When the (010) facet of yttrium tungsten oxide YWO4 (space group Cmmm, #65) (10.3-Å-thick slab) is calculated with GGA-PBEsol, the DOS within ~0.2 eV of EF is 0.507 states/eV per atom.